crystal, space group, system, functional, remark, result
amorphous oxide with a metal composition of In:Ga:Zn = 1:4:1, -, "O atom (bonded to 2 In, 1 Ga and 1 Zn; 3.39 Å from the defect) at an O vacancy holding one H (charge +1; as H on metal; the missing O was bonded to 2 Ga; nearest metals Ga at 1.8 Å, Ga at 2.4 Å, Zn at 2.7 Å, Ga at 2.9 Å and Zn at 3.0 Å)", r²SCAN, such values missed their lab check; a learned potential made the glass, ¹⁷O quadrupolar coupling constant C_Q -3.23 MHz; asymmetry parameter of the nuclear quadrupole interaction 0.74
a 5-atom Mn cluster on α-cristobalite SiO2(101) with 4.9 F per nm², -, "lowest form found, unreacted with the surface", r2SCAN+rVV10, "this method missed its lab check; a much lower form may have been missed; rests on an intact structure that is metastable against reacting with the surface; the flat form may be barely stable, or a saddle; the flat form isn't level", "Eb/n relative to isolated adatoms (positive = attractive) 1.29 eV; ΔE for detaching one adatom to infinite separation on the surface 2.28 eV; per-atom atomisation energy of the adsorbed cluster into gas-phase atoms, leaving the clean slab 1.44 eV; dissociation energy into adsorbed 3-atom and 2-atom clusters 2.81 eV"
boron monophosphide (100), F4̄3m, "18.1 Å slab, cut between atomic planes 1.13 Å apart, with P outermost on one side and B on the other, reconstructed in a cell of 3.21 × 6.41 Å, on the side cut with P outermost, for the P atom 2.06 Å below the outermost atom", r²SCAN, may depend on the slab's thickness, partial charge from Bader analysis -0.56 e; minimum P-B distance 1.986 angstrom
a single Zn adatom on monolayer 1T-ZrS2, -, -, rev-vdW-DF2, the same calculation in r2SCAN+rVV10 missed its lab check on metal adatoms, Eb of the adatom relative to the free atom (negative = bound) -0.200 eV
β-phase Si₃N₄(0001) at coverages of 6.0 NH₂ nm⁻² and 6.0 NH nm⁻², -, "reaction N-H* + Al(OiPr)3 → N-Al(OiPr)2* + iPrOH (first ligand exchange), lateral cell size 1.50 nm²", r2SCAN+rVV10, -, zero-point vibrational energy (ZPVE) correction to the barrier from the adsorbed state -0.13 eV; ZPE correction to the TS energy (relative to separated reactants) -0.09 eV; ZPE correction to E_ads (before reaction) 0.04 eV; change in zero-point energy from isolated reactants to isolated products -0.01 eV
amorphous Ga-Zn oxide (Ga:Zn = 1:1), -, "O atom (of a hydroxyl; neighbours Ga at 1.89 Å (which has 4 O), Zn at 2.01 Å (4 O), Zn at 2.25 Å (4 O); H at 1.011 Å; 1.01 Å from the defect) at interstitial H (charge +1; as a hydroxyl; nearest metals Ga at 2.3 Å, Zn at 2.4 Å, Zn at 2.5 Å, Ga at 2.7 Å and Ga at 2.8 Å), 1 eV broadening, energy scale calibrated to ZnO's measured peak", LAK with a full core hole on r2SCAN geometries, such values missed their lab check; a learned potential made the glass, onset energy of the oxygen K-edge NEXAFS spectrum at the 0.25 Mb level 534.08 eV; center of gravity of the O K-edge absorption from 528 to 548 eV 539.54 eV; energy of the absorption maximum in the single-peaked O K-edge spectrum 539.5 eV
interstitial H beneath the mixed Si/Ti-terminated (131) surface of C54 TiSi₂, -, "axes a < b < c, the most weakly bound atom of an adsorbed layer of 9.5 H atoms/nm² (7 per cell), with the others left on the surface, most stable site 2.15 to 4.3 Å deep", rev-vdW-DF2, this method missed its lab check on pure metals, energy difference ΔE with respect to H at the surface adsorption site 0.69 eV
rock salt lead monoselenide, Fm3̄m, "P_{Se} defect, using elemental reference phases for the atomic chemical potentials", r2SCAN+rVV10 with HSE06 band edges, not checked against measurements, midgap formation energy 1.52 eV; lowest-formation-energy charge state at midgap -1 e
clean amorphous HfO₂, -, "O atom (bonded to H and C, and to Hf of the surface; donating an H bond to O) of intact adsorbed EtOH, surface coverage 0.84 nm⁻²", r2SCAN on r2SCAN+rVV10 geometries, "one small patch, and a learned potential made the glass; at best metastable, as a reacted form is lower", Bader effective charge of oxygen in the ground state -1.26 e; Bader charge of O with the core hole (hole charge included) -0.74 e; Bader electron gain ΔN of the adsorbate in response to core ionization (overestimates the transferred charge) 0.24
copper, Fm3̄m, "substitutional Zn-Cl pair (both on Cu sites), supercell size: 108 sites", r²SCAN, this method missed its lab check on indium's pairs in Cu and Ag, Eb of the most stable configuration found (Eb > 0 for attraction) 0.007 eV
"SiH2Cl2 adsorbed on fluorinated α-Al2O3(0001), with 5.1 terminal F and 5.1 bridging F per nm²", -, "coverage 0.73 per nm², intact", r2SCAN+rVV10, "not checked against measurements; at best metastable, as a reacted form is lower in r2SCAN+rVV10", "adsorption energy, defined as E(adsorbate/surface) − E(surface) − E(free adsorbate) -0.49 eV"
germanium, -, "S_{Ge}–Oᵢ complex, at the measured lattice, charge +1, spin 1/2, about C1 symmetry, nucleus: Ge with 4 Ge at 2.44 to 2.45 Å, 6.08 Å from the atom with the most spin", HSE06, -, Voronoi atomic spin population ρ 0.023 electrons; integrated s spin density inside the atomic PAW sphere 0.005 electrons; local p-channel spin population (PAW-sphere projection) 0.009 electrons